Simulation summary

[DFT-r2SCAN] CMoTi (space group I4_1md): cell parameter a = 4.248 Å, cell length c = 8.578 Å
[DFT-r2SCAN] CaGa4Ti2 (space group I4/mmm): cell parameter a = 6.850 Å, cell length c = 5.292 Å, ρ_calc = 5.548 g/cm3, ⟨d_NN⟩ = 2.732 Å, minimum nearest-neighbour distance = 2.646 Å
[DFT-r2SCAN] BiOPSr4 (space group I4mm), antimony dopant on a bismuth site, 1 of 5 replaced: cell parameter a = 4.889 Å, cell length c = 17.22 Å, average nearest-neighbor distance at the 9-coordinate dopant site = 3.503 Å, ΔV_atom/V_atom = -0.359 %
[DFT-r2SCAN] CuIr3La4 (space group Pmm2): cell parameter a = 4.028 Å, unit cell dimension b = 4.360 Å, cell length c = 11.04 Å
[DFT-r2SCAN] N5Zr6 (space group C2/m), oxygen dopant on a nitrogen site (site 1 of 3), 1 of 15 replaced: cell parameter a = 5.624 Å, unit cell dimension b = 9.739 Å, cell length c = 5.621 Å, average nearest-neighbor distance at the 6-coordinate dopant site = 2.344 Å, ΔV_atom/V_atom = -0.136 %
[DFT-r2SCAN] CuNiRuTa (space group Pmmm), titanium dopant on a tantalum site, 1 of 8 replaced: cell parameter a = 3.500 Å, unit cell dimension b = 3.773 Å, cell length c = 3.969 Å, average nearest-neighbor distance at the 12-coordinate dopant site = 2.644 Å, ΔV_atom/V_atom = -0.568 %
[r²SCAN+D3(BJ)] Sc2Se3 (space group R-3m), arsenic dopant on a selenium site (6-fold site), 1 of 21 replaced: cell parameter a = 3.856 Å, cell length c = 27.66 Å, average nearest-neighbor distance at the 6-coordinate dopant site = 2.772 Å, ΔV_atom/V_atom = -1.004 %
[r²SCAN+D3(BJ)] HfSe3 (space group P2_1/m), rhodium dopant on a selenium site (site 1 of 3), 1 of 24 replaced: cell parameter a = 5.410 Å, unit cell dimension b = 3.726 Å, cell length c = 9.431 Å, mean shortest interatomic distance from the doping site = 2.451 Å, ΔV_atom/V_atom = -0.016 %